La2PtSi3 in Imm2 by r2SCAN → a-axis length 4.221 Å, b-axis length 4.314 Å, c lattice constant 14.40 Å, density 7.055 g/cm³, mean nearest-neighbour distance 2.660 Å
tin monoxide (SnO) in Pmn21, +1.2% shear strain between [100] and [001] by LDA → energy relative to the unstrained structure 0.197 meV/atom, shear stress component 0.298 GPa
NbRuNiCu in Pmmm by HSEsol → volume per atom 12.8 Å^3/atom
CsTlK2I4 in P2/m by MS-PBEl → electron band mass 0.68 m₀
wurtzite Si0.5Ge0.5, +1.2% shear strain between [11-20] and [0001] by Tersoff (force field) → energy relative to the unstrained structure 0.491 meV/atom, shear stress component 0.615 GPa
ZrCdGa2 in P4/mmm by r2SCAN+SOC → volume per atom 18.2 Å^3/atom
TiPd5Sb in P4/mmm by PET-OMat-S (machine-learned potential) → bulk modulus B 140 GPa
Ac2Lu2Te5S in Cm, -2.4% biaxial strain in the (010) plane by r2SCANh → calculated bandgap 0.78 eV